Simulation summary

[r²SCAN-D4/SMD//B3LYP-D4] Ga-O bond breaking by HCl(aq) in Ga2O3 modeled as a GaF2(H2O)-OGa(OH)2(H2O) cluster, route starting with metal binding of the new group, in 1 M pre-associated etchant with 3 extra explicit solvent waters (remark: this method missed its lab check; includes the metal's uptake of water; the metal may hold too few waters; forms with a further bridge, which can be much lower, were left out): free energy of the pre-reaction complex with respect to the isolated reactants at 25 °C = -59.6 kJ/mol, ΔG‡(TS1) vs. separated reactants (Ga–Cl formation, 25 °C) = -24.2 kJ/mol, Gibbs energy with respect to the infinitely separated reactants of the intermediate with the bond intact and a new group other than water coordinated to the metal at 25 °C = -64.3 kJ/mol, relative free energy of TS2 at 25 °C (Ga-O cleavage, separated reactants taken as zero) = -33.7 kJ/mol
[r²SCAN] Sn at the Σ3(112)[1-10] symmetric tilt GB in fcc Ir, sitting substitutionally on Ir positions, solute excess counted as 1.38 solute atoms per nm²: shortest tin-iridium distance = 2.65 angstrom, Q_Bader of solute Sn = 1.11 e, expansion normal to the boundary relative to the clean boundary = 0.06 angstrom
[r²SCAN] amorphous indium gallium zinc oxide with an atomic ratio of In:Ga:Zn = 2:1:3, O atom (bonded to 3 In and 1 Zn; 3.36 Å from the defect) at an O vacancy (charge 0; the missing O was bonded to 2 In and 2 Zn; nearest metals In at 1.3 Å, Zn at 2.1 Å, In at 2.4 Å, Zn at 3.1 Å and Zn at 3.1 Å) (remark: such values missed their lab check; a learned potential made the glass): NQCC C_Q for ¹⁷O = 2.33 MHz, η (EFG) = 0.82
[BEEF-vdW on rescaled rev-vdW-DF2 geometries] inward diffusion of S at the Si-terminated MnP-type RhSi(011) surface, axes b < a < c, 1.3 S atoms/nm², from its most stable site on the surface to that up to 2.15 Å deep (remark: not checked against measurements; the saddle leads to a state with a displaced host atom): zero-point-exclusive overall barrier height = 3.94 eV
[ωB97X-D3(BJ)] product complex of the gas-phase protolysis RuOF4 + HN(CH3)2 → RuO(N(CH3)2)F3 + HF, singlet spin state: entropy relative to the separated reactants at 298 K and 1 bar = -136.6 J/(mol K), O–N bond length (additional bond between the reactants) = 2.79 angstrom, Mayer bond order of the additional O–N bond between the two reactants = 0.18, Hirshfeld group charge Q of the atoms originating from the first reactant = -0.29 e
[ωB97X-D3(BJ)] gaseous Zr(NMe2)3(SMe), name: tris(dimethylamido)(methanethiolato)zirconium: zero-point energy correction = 7.758 eV
[PBEsol on rescaled r²SCAN geometries] Ru2Al3 (I4/mmm, tetragonal), isolated [110] wire in vacuum, 1.09 nm in diameter,, 30-atom Al18Ru12 repeat unit (remark: functionals differ widely on its moments; its moments gain little, and may vanish with more k-points): g(E_F), electronic density of states per atom at the Fermi level = 0.566 states/(eV atom)
[RPBE at r²SCAN's lattice] wurtzite ZnO (P63mc), Al on Zn's site next to Sn on Zn's site, charge +1, Cs symmetry, local vibrational mode: the highest of 7, mainly a stretch of O-Al (remark: its lab check passed, but had no case like this; the structure may be metastable in r2SCAN): ν_harm = 715 cm-1
[HSE06] monoclinic hafnium(IV) oxide, Sc–W complex (Sc_Hf–W_Hf), lowest-energy configuration for each charge state (remark: the supercell may bias an open shell's anisotropy; not checked against measurements): slope of defect formation energy vs. (001) biaxial tensile strain, charge state -1, Fermi level at VBM = 7 meV/%, first derivative of the defect formation energy with respect to tensile strain, [100] uniaxial stress, q = -1, Fermi level pinned at the top of the valence band = -31 meV/%
[r²SCAN with HSE06 band edges] GaAl3P4 (P-43m), C on Ga's site, an ordered alloy, with the pure elements as reservoirs (remark: not checked against measurements): formation energy with the Fermi level at midgap = 4.63 eV, preferred defect charge q with the electron chemical potential at mid-gap = 1 e
[r²SCAN+rVV10] a free-standing (101) film of 8 cation layers cut from polar orthorhombic (Pca21) ZrO2, polar axis c, with 1 × (O added as a peroxide) on each face per 37 Å² cell (remark: not checked against measurements): relative energy of the parent bulk polymorph, referenced to bulk monoclinic P21/c = 34.8 meV per cation
[HSE06] cubic yttrium sesquioxide (Ia-3, cubic), Sb-on-Y substitution, Y site in a shell of 6 O, mean radius 2.28 Å, charge states +1 and 0 with net moments of 1 μB and 0 μB respectively (remark: one charge is never the lowest (negative U)): (+/0) defect level above the top of the valence band = 2.63 eV, (+/0) defect level below the bottom of the conduction band = 3.03 eV